First-principles data

## monoclinic O4PaTi in P2/c, monoclinic
r2SCAN meta-GGA results
volume per atom: 12.0 Å³ per atom

## tetragonal ordered Mg0.5Zn2.5Ni2 in P4/mmm, tetragonal
r2SCAN meta-GGA results
nearest-neighbour Ni–Zn distance: 2.47 angstrom
nearest-neighbour Mg–Zn distance: 2.82 angstrom

## TlCuAsBr6 in C2
r2SCAN+rVV10 results
volume per atom: 30.3 Å³ per atom

## rhombohedral Al2GaPd4Y in R-3m, rhombohedral
r2SCAN meta-GGA results
formation energy from the elements: -0.83 eV/atom

## monoclinic Br2Cl4GdRb3 in C2, monoclinic
r2SCAN+rVV10 results
4p orbital population per Rb atom (occupied states): 6.0
occupied Rb 4p band center relative to the valence band maximum: -8.80 eV
5d orbital population per Gd atom (occupied states): 1.6
4f orbital population per Gd atom (occupied states): 7.1
occupied Gd 4f band center relative to the valence band maximum: -3.21 eV
4p orbital population per Br atom (occupied states): 5.6

## monoclinic NiRhTe4 in P2/m, monoclinic
r2SCAN+rVV10 results
imaginary part of the interband dielectric function at 3 eV: 9.9
imaginary part of the interband dielectric function at 5 eV: 5.7

## orthorhombic Pd5Pt5Sr2 in Pmmm, orthorhombic
r2SCAN meta-GGA results
calculated Eg: 0.00 eV

## K2Rh2NpS6 in C2/m
r2SCAN meta-GGA results
occupied Np 5f band center relative to the valence band maximum: -0.66 eV
3p orbital population per S atom (occupied states): 4.5
occupied S 3p band center relative to the valence band maximum: -3.09 eV

## BaCeAg2Br8 in P-1
HSE06 hybrid DFT results
calculated smallest valence-to-conduction band separation at the same k-point: 1.41 eV
calculated Eg^SOC: 1.34 eV

## monoclinic MoO4Zn in P2/c, monoclinic
r2SCAN meta-GGA results
ΔE(VB1–VB2): 0.07 eV

## tetragonal BiFe2Zr5 in I4/mcm, tetragonal
r2SCAN meta-GGA results
largest on-site spin moment (sphere-integrated): 2.29 Bohr magnetons
total energy of the lowest non-AM ordering minus that of the lowest AM ordering: -108 meV per magnetic atom

## monoclinic BiFeLaO6Zn in Pc, monoclinic
r2SCAN+U results
conduction-band density-of-states effective mass: 2.6 m_0
NC (300 K): 1e+20 cm⁻³
E(next same-spin CB) − E(lowest CB): 0.21 eV
hole effective mass mp*: 4.4 m_0
hole DOS effective mass: 7.0 m_0
NV (300 K): 4.6e+20 cm⁻³